Computed values

Compound; Space group; System; Theory; Remark; Result
PtPdZn4; C2/m, #12; -; r2SCAN+SOC; doubtful: it includes the strain energy of another functional's geometry; formation energy -0.43 eV/atom
AgGaSeSO8; Cm, #8; -; MS2; doubtful; hole mass (harmonic mean over directions) 4.006 m_e
La2AuAl6Ge4; R-3m, #166; -; r2SCAN+SOC; doubtful: it includes the strain energy of another functional's geometry; formation energy -0.56 eV/atom
Sr2CoPtO6; -; (100) film, about 8 Å thick; DFT-r2SCAN; -; magnetic moment 0.44 μB/atom
ScBiSb2S3Te3; Pm; -; r2SCAN+D3(BJ); -; calculated band gap 0.60 eV
MnCu3Fe2Ge6; C2/m, #12; -; PET-OMat-S (machine-learned potential); -; bulk modulus 103 GPa
Ga2STe2; Cm, #8; -; PET-OMat-S (machine-learned potential); -; "shear modulus (Hill average) 15.50 GPa; Young's modulus (Hill average) 37.28 GPa; Poisson's ratio (Hill average) 0.202; longitudinal speed of sound in a polycrystal 2.973 km/s; transverse speed of sound in a polycrystal 1.816 km/s; elastic Debye temperature 191.8 K"
NaMgIrH6; F-43m, #216; neutral hydrogen vacancy, supercell size: 36 atoms; r2SCAN+SOC; -; "net spin moment of the cell 0.981 μB; largest spin moment on one atom 0.339 μB; largest orbital moment on one atom, in size 0.007 μB"
Fe5Ge3; Im-3m, #229; -; DFT-PBEsol; -; "shear modulus (Hill average) 94.56 GPa; Young's modulus (Hill average) 249.5 GPa; elastic constant C11 317.0 GPa; elastic constant C12 186.5 GPa; elastic constant C44 121.3 GPa; highest zone-centre vibration of the computed cell 311.3 cm⁻¹"
InCoF6; R-3, #148; lead-on-indium substitution, 1-in-4 replacement; r2SCAN+rVV10; doubtful: the run may have ended in a false, metastable or unconverged electronic or spin state; "density of states within about 0.4 eV of the Fermi level 0.228 states/eV per atom; spin polarisation near the Fermi level -100 %"
YPtAs; P63/mmc; Hf substituting for Y (site 1 of 2), 1 in 12; HSE12s; -; density of states within about 0.4 eV of the Fermi level 0.228 states/eV per atom
Zr6PtSb2; P31m, #157; -; DFT-r2SCAN; -; density of states within about 0.4 eV of the Fermi level 0.659 states/eV per atom